amorphous 44.3SrO·19.8Al2O3·35.9SiO2
functional: r2SCAN+rVV10
remark: a learned potential made the glass; this method failed its lab check; its conductivities tend to be low
Allen–Feldman κ at 100 K: 0.380 W/(m K)
Allen–Feldman κ at 150 K: 0.501 W/(m K)
Allen–Feldman κ at 200 K: 0.581 W/(m K)
Allen–Feldman κ at 250 K: 0.636 W/(m K)
Allen–Feldman κ at 400 K: 0.729 W/(m K)
Allen–Feldman κ at 500 K: 0.761 W/(m K)